1. a bilayer of WSSe (S-W-Se from the bottom) on WSSe (Se-W-S from the bottom) sliding from AbA BcB to AbA CaC stacking, under a vertical pressure of 4 GPa, sites lettered from the bottom, anions in capitals: optB86b-vdW (remark: the same calculation in r2SCAN+rVV10 missed its lab check; sensitive to the choice of valence shells) domain wall width w<sub>shear</sub> (FK model) 2.64 nm